1. Ag6InSb (P4/mmm), Au substituting for Ag (next to 8 Ag, 2 In and 2 Sb), 1 in 24: SOGGA11 density of states within about 0.4 eV of the Fermi level 0.271 states/eV per atom
2. Rh2PtIn (P4/mmm): DFT-LDA density of states within about 0.4 eV of the Fermi level 0.962 states/eV per atom
3. La2Ir3PdAl4 (P-4m2), Au on the Pd site, 1 of 4 replaced: TM density of states within about 0.4 eV of the Fermi level 0.661 states/eV per atom
4. SrPdAuSi2 (I-4m2), Ge on the Si site, 1 of 10 replaced: r2SCAN meta-GGA density of states within about 0.4 eV of the Fermi level 0.407 states/eV per atom
5. Ti3W (Cmcm): HSE06 hybrid DFT density of states within about 0.4 eV of the Fermi level 1.018 states/eV per atom
6. zirconium(IV) telluride (P63mc), Sb on the Te site (site 2 of 2), 1 of 16 replaced: r²SCAN+D3(BJ) (remark: doubtful: the average over energy may be far from the value at the Fermi level itself, and can even change the other way) density of states within about 0.4 eV of the Fermi level 0.270 states/eV per atom
7. Pt2Te3 (R-3c), neutral missing Pt atom, 30 atoms per supercell: r2SCAN meta-GGA density of states within about 0.4 eV of the Fermi level 0.451 states/eV per atom
8. LaScPd6 (P4/mmm): optB86b-vdW density of states within about 0.4 eV of the Fermi level 0.524 states/eV per atom
9. Ni3C (R-3c), Cl substituting for C, 12.5% Cl: HSE06 hybrid DFT density of states within about 0.4 eV of the Fermi level 0.340 states/eV per atom
10. Ca2Mg3Ga (R-3m), In on the Ga site, 1 of 4 replaced: OFR2 density of states within about 0.4 eV of the Fermi level 0.600 states/eV per atom
11. TaSn3TeS5Se2 (Pm): rev-vdW-DF2 density of states within about 0.4 eV of the Fermi level 0.234 states/eV per atom, energy of mixing from TaSn3S6Se2 and TaSn3Te6Se2 in the Pm structure 23.51 meV/atom
12. La3Pt8Zn (Cm), neutral missing La atom (next to 1 La, 12 Pt and 3 Zn), 36 atoms per supercell: r2SCAN meta-GGA density of states within about 0.4 eV of the Fermi level 0.477 states/eV per atom